Simulation summary

| Compound | Case | Functional | Remark | Result |
|---|---|---|---|---|
| one Ti_Si substitutional defect at 5.4 Å depth under the C49-TiSi2(021) surface with Si termination | axes a < c < b | r²SCAN+rVV10 on rescaled rev-vdW-DF2 geometries | the same calculation in rev-vdW-DF2 missed its lab check on pure metals; the real surface would probably be partly covered by its own adatoms | E_sub (Ti replacing Si, solid Ti and Si as references) 0.53 eV |
| Zr_Mo defect 1.7 Å beneath the Si-terminated hexagonal MoSi2(10-11) surface | - | RPBE on rescaled rev-vdW-DF2 geometries | the same calculation in rev-vdW-DF2 missed its lab check on pure metals | E_sub (Zr replacing Mo, solid Zr and Mo as references) -0.49 eV; ΔE_seg (this site minus the equivalent site at 4.6 Å depth) -0.74 eV |